Simulation summary

GaAl$_2$As$_3$ in I$\bar{4}$m2, in the GaAl$_2$P$_3$ lattice by DD-PBE0 -> calculated minimum vertical band gap 2.049 eV